Simulation summary

fluorinated (-111) surface of monoclinic HfO2 with 18.3 F atoms per nm², reaction Hf(acnac)* + F* + Hacnac(g) → Hf(acnac)2* + HF(g) (acnac = 4-iminopent-2-en-2-olate) at a top Hf atom (originally bonded to already come out onto the surface, 6.3 Å from its site, and has 6 F), in a rebuilt form of the surface, 1.31 nm² cell by RPBE//r2SCAN+rVV10 (remark: not checked against measurements; the surface has many rebuilt forms, and lower ones may exist; the surface is metastable, as it has a lower form) => energy change on ligand uptake 0.02 eV